compound; space group; functional; result
MnInZrTe3; Cmcm; r2SCAN+rVV10; "band centre from the Fermi level (filled shells, Zr 4d) -2.66 eV; electrons per atom (filled shells, Te 5s) 1.8; band centre from the Fermi level (filled shells, Te 5s) -11.71 eV; electrons per atom (filled shells, Te 5p) 4.5; band centre from the Fermi level (filled shells, Te 5p) -3.29 eV"
PdSnSe2; No. 31; r2SCAN; band centre from the Fermi level (filled shells, Se 4p) -3.40 eV
Y4Mo2Al3C3; No. 15; r2SCAN; band centre from the Fermi level (filled shells, C 2p) -3.17 eV
Y6SiTe3S2; No. 12; r2SCAN+rVV10; "band centre from the Fermi level (filled shells, Te 5p) -4.04 eV; electrons per atom (filled shells, S 3p) 4.6; band centre from the Fermi level (filled shells, S 3p) -5.38 eV"
Ba2MgIn2Sb4; No. 12; r2SCAN+rVV10; "band centre from the Fermi level (filled shells, Sb 5s) -9.38 eV; electrons per atom (filled shells, Sb 5p) 4.0; band centre from the Fermi level (filled shells, Sb 5p) -2.71 eV"
Y3AsTe2; No. 71; r2SCAN+rVV10; "band centre from the Fermi level (filled shells, Te 5s) -12.77 eV; electrons per atom (filled shells, Te 5p) 4.5; band centre from the Fermi level (filled shells, Te 5p) -4.43 eV"
Ta2PdSe4S2; No. 12; r2SCAN+rVV10; band centre from the Fermi level (filled shells, S 3p) -3.76 eV
RbCe2Se3; P63/mmc; r2SCAN+rVV10; band centre from the Fermi level (filled shells, Se 4p) -3.64 eV
Rb2Mg3SnAs4; No. 8; r2SCAN+rVV10; "band centre from the Fermi level (filled shells, As 4s) -10.05 eV; electrons per atom (filled shells, As 4p) 4.5; band centre from the Fermi level (filled shells, As 4p) -1.82 eV"
AuInZrTe3; No. 63; r2SCAN+rVV10; "band centre from the Fermi level (filled shells, Zr 4d) -3.05 eV; electrons per atom (filled shells, Te 5s) 1.8; band centre from the Fermi level (filled shells, Te 5s) -11.83 eV; electrons per atom (filled shells, Te 5p) 4.4; band centre from the Fermi level (filled shells, Te 5p) -3.37 eV"
Hf4SnSiC2; No. 187; r2SCAN; "band centre from the Fermi level (filled shells, Si 3p) -2.98 eV; electrons per atom (filled shells, C 2p) 3.3; band centre from the Fermi level (filled shells, C 2p) -3.74 eV"
Y4GeS3; No. 166; r2SCAN; band centre from the Fermi level (filled shells, S 3p) -5.26 eV
Cs2In2Br5; No. 46; r2SCAN+rVV10; band centre from the Fermi level (filled shells, Br 4p) -3.79 eV
CsAm2Cl8; No. 12; r2SCAN+rVV10; band centre from the Fermi level (filled shells, Cl 3p) -2.04 eV
Tl3Pb2NpTe6; No. 12; r2SCAN+rVV10; band centre from the Fermi level (filled shells, Te 5p) -1.76 eV
UPdSb2; No. 129; r2SCAN; "band centre from the Fermi level (filled shells, Sb 5s) -9.48 eV; electrons per atom (filled shells, Sb 5p) 3.3; band centre from the Fermi level (filled shells, Sb 5p) -3.04 eV"